{"compound": "Al(CH3CH(CH2)CH3)2(CH3O) adsorbed on Al-terminated D023-ZrAl3(110)", "method": "rev-vdW-DF2", "remark": "some starts fell apart, so it may be short-lived", "d_Al–O of the adsorbed species [Å]": 1.88, "d_C–O of the adsorbed species [Å]": 1.43}